With HSE06@PBE, we obtain for hexagonal tungsten bronze-type aluminum trifluoride a theoretical maximum gap around the Fermi energy of 10.00 eV and a theoretical HOMO-LUMO energy gap ΔE_HL of 10.00 eV. When AlF3 (R-3c) is measured, the band gap is 11.0 eV (approximate value).
With PBEsol0, we obtain for orthorhombic Cd2ZnS3 [Imm2] a theoretical maximum gap around the Fermi energy of 2.885 eV and a theoretical HOMO-LUMO energy gap ΔE_HL of 2.885 eV.
Calculations on a neutral N monovacancy (V_{N}) in tetragonal GeSi2N4 [I-42d] (cell size N_atoms = 28) with DFT-PBE yield a theoretical maximum gap around the Fermi energy of 1.012 eV and a theoretical HOMO-LUMO energy gap ΔE_HL of 0.000 eV.
With HSE06@PBE, we obtain for Mg substituting for Zn in Cd3ZnS2Se2 [P3m1] (1 in 4) a theoretical maximum gap around the Fermi energy of 1.631 eV and a theoretical HOMO-LUMO energy gap ΔE_HL of 1.631 eV.